Simulation summary

Within MACE-MPA-0 (machine-learned potential), CdZn₄S₅ in R3m ((10-10) in-plane biaxial strain of +1.2%) is found to have a volume of 21.6 Å³ per atom.